compound	symmetry	system	theory	remark	surface formation energy [J/m²]
SnGeO₄(100) slab	I4̄	-	r2SCAN+rVV10	-	0.7
WSc₂O₆(211) slab	P4₂/mnm	-	r2SCAN meta-GGA	-	1.2
melilite-type Be₂Y₂GeO₇(100) slab	-	-	r2SCAN meta-GGA	-	1.3
AlGaCu₂S₄(110) slab	I4̄	-	r2SCAN meta-GGA	-	0.6
NiTi₂(100) slab	Fd3̄m	-	r2SCAN meta-GGA	-	2.1
Be₂Ge₂As₃P(110) slab	C2	-	r2SCAN+rVV10	-	1.2
BiCaLi(100) slab	Pnma	-	r2SCAN+rVV10	-	0.8
CdPtSr(112) slab	Pnma	-	r2SCAN meta-GGA	-	0.8
AlW₂B₂(130) slab	Cmmm	-	r2SCAN meta-GGA	-	2.4
Sr2SnBi2	Immm	(011) surface	r2SCAN+rVV10	-	0.6
Ta₃SnS₆(0001) slab	P6₃/mcm	-	r2SCAN meta-GGA	-	0.2
Nb₂Ca₃O₈(112̄3) slab	R3̄m	-	r2SCAN meta-GGA	perhaps lowered by a distortion	0.7
PtCeSi₂(150) slab	Cmcm	-	r2SCAN meta-GGA	-	1.4
Cd₃MgSe₄(110) slab	I4̄2m	-	r2SCAN meta-GGA	-	0.4
calcium lanthanum sulfide (CaLa₂S₄)	I4̄2d	(211) surface	r2SCAN+rVV10	-	0.9
Ni₆MgPr₁₂(310) slab	Im3̄	spin-unpolarized	r2SCAN meta-GGA	-	1.0